Computed values

* gaseous GeCl2(OtBu), name: (tert-butoxo)dichlorogermanium: ωB97X-D3(BJ) vibrational zero-point energy 3.522 eV